Simulation summary

Within PBEsol+D3, tetragonal AlGaSb2 in P-4m2 (remark: without LO-TO splitting) is found to have a top zone-centre optical mode of 331 1/cm.
Experiment gives Mg (P63/mmc) a highest zone-centre phonon of 7.23 THz (hcp, 290 K, Γ3+ mode, from force-constant fit to measured phonon data). α-Mg was studied in rSCAN (remark: without LO-TO splitting), where its top zone-centre optical mode equals 254 1/cm.